Computed values

r²SCAN+D3(BJ) run on ZrTaSnS6 (P3m1), at 3 gigapascals (remark: without LO-TO splitting) finished: highest-frequency Γ mode without LO–TO splitting = 390 cm-1